WNbMo2 (space group P2/m, #10); DFT-PBEsol; mean distance d_avg of the 8 nearest atoms from the W site: 2.740 Å